First-principles data

[r2SCAN] hexagonal perovskite Ba₅Ta₄O₁₅, T/K = 600: frequency below which heat is carried (50%) = 59 cm-1, frequency below which heat is carried (90%) = 328 cm-1
[r2SCAN] MgTiN₂ [Pnma], T/K = 600: frequency below which heat is carried (50%) = 93 cm-1, frequency below which heat is carried (90%) = 305 cm-1
[r2SCAN] CeSi₃N₅ [P2₁2₁2₁], T/K = 600: frequency below which heat is carried (50%) = 64 cm-1, frequency below which heat is carried (90%) = 407 cm-1
[r2SCAN+rVV10] TlV₃O₆(SeO₃)₂ [P6₃], T/K = 600: frequency below which heat is carried (50%) = 120 cm-1, frequency below which heat is carried (90%) = 514 cm-1
[r2SCAN] RuSi₄P₄ [P1], T/K = 300: frequency below which heat is carried (50%) = 94 cm-1, frequency below which heat is carried (90%) = 179 cm-1
[r2SCAN] Ag₂BeGeS₄ [I-4], T/K = 300: frequency below which heat is carried (50%) = 36 cm-1, frequency below which heat is carried (90%) = 132 cm-1
[r2SCAN] Al₂S₃ [I4₁/amd], T/K = 300: frequency below which heat is carried (50%) = 64 cm-1, frequency below which heat is carried (90%) = 173 cm-1
[r2SCAN] NiAs-type IrSn, T/K = 300: frequency below which heat is carried (50%) = 57 cm-1, frequency below which heat is carried (90%) = 109 cm-1